Computed values

the reaction (CH3)3CNH2* → CH3C(CH2)(CH3)NH2* + H* on Ru(0001) precovered with 1.9 (MeCp) per nm², 1.59 nm² cell | r2SCAN+rVV10//rev-vdW-DF2 (remark: the same calculation in rev-vdW-DF2 missed its lab check on clean surfaces' barriers; the clean surface's cell may differ in width) | transition-state destabilisation relative to the clean surface, both energies referenced to the gas (positive = less stable): 0.53 eV
dissociation of adsorbed CH$_{3}$OH to adsorbed CH$_{3}$O and H on Mo(110) with 2.3 preadsorbed acetylacetonate ligands per nm², 1.75 nm² cell, acac: acetylacetonate | rev-vdW-DF2 (remark: this method missed its lab check on clean surfaces' barriers; the layer has a lower arrangement that the search missed; the barrier may be too high, as the path starts above the reactants' lowest state; the clean surface's cell may differ in width) | transition-state destabilisation relative to the clean surface, both energies referenced to the gas (positive = less stable): 0.29 eV
Ni(PF$_{3}$)$_{4}$* → Ni(PF$_{3}$)$_{3}$* + PF$_{3}$* step on a mixed Ni/Si-terminated NiSi(111) slab carrying 3.9 co-adsorbed I per nm², simulation cell of 1.54 nm² in the surface plane | RPBE//rev-vdW-DF2 (remark: the clean surface was searched harder than the layer) | transition-state destabilisation relative to the clean surface, both energies referenced to the gas (positive = less stable): -0.36 eV
the reaction CH3OH* + Cl* → CH3O* + HCl* on Rh(211) precovered with 5.6 Cl per nm², 1.07 nm² cell | optB88-vdW//rev-vdW-DF2 (remark: the same calculation in rev-vdW-DF2 missed its lab check on clean surfaces' barriers; the clean surface's value is doubtful) | transition-state destabilisation relative to the clean surface, both energies referenced to the gas (positive = less stable): 0.71 eV
reaction SiH2I2* → SiH2I* + I* on Si-terminated PtSi(011) (axes b < a < c) precovered with 6.3 I per nm², simulation cell of 1.58 nm² in the surface plane | optB88-vdW//rev-vdW-DF2 (remark: the same calculation in rev-vdW-DF2 missed its lab check on clean surfaces' barriers; the barrier may be too high, as the path starts above the reactants' lowest state; the layer rearranges into a higher form than its reference, and a lower one may exist; it binds differently on the clean surface) | transition-state destabilisation relative to the clean surface, both energies referenced to the gas (positive = less stable): 1.73 eV
the reaction Sc(acac)3* → Sc(CH3C(O)CHC(CH2)O)(acac)2* + H* on Al/Sc-terminated Al3Sc(111) precovered with 1.5 acac per nm², 2.03 nm² cell, acac: acetylacetonate | RPBE//rev-vdW-DF2 (remark: the barrier may be too high, as the path starts above the reactants' lowest state; the layer rearranges into a higher form than its reference, and a lower one may exist; it binds differently on the clean surface) | transition-state destabilisation relative to the clean surface, both energies referenced to the gas (positive = less stable): 1.03 eV
reaction Ti(CH3CH(CH3)O)4* → Ti(CH3CH(CH3)O)3* + CH3CH(CH3)O* on Si-terminated C54-TiSi2(111) precovered with 3.3 N(CH3)2 per nm², simulation cell of 1.82 nm² in the surface plane | RPBE//rev-vdW-DF2 (remark: only an estimate, as no saddle converged; it binds differently on the clean surface) | transition-state destabilisation relative to the clean surface, both energies referenced to the gas (positive = less stable): 1.44 eV
N$_{2}$O(ads) → N$_{2}$(ads) + O(ads) on Ir(111) with 1.9 nm⁻² of preadsorbed hexafluoroacetylacetonate, 1.61 nm² cell, hfac: hexafluoroacetylacetonate | RPBE//rev-vdW-DF2 (remark: the clean surface's cell may differ in width; the top lies below the separated reactants or products) | transition-state destabilisation relative to the clean surface, both energies referenced to the gas (positive = less stable): 0.33 eV